First-principles data

SnHfO₃ (No. 160), initially R3m / r2SCAN meta-GGA / a-axis length 5.868 Å / length of lattice vector c 7.231 Å / mass density 7.975 g cm⁻³ / mean nearest-neighbour distance 2.058 Å / shortest Sn nearest-neighbor distance 2.213 Å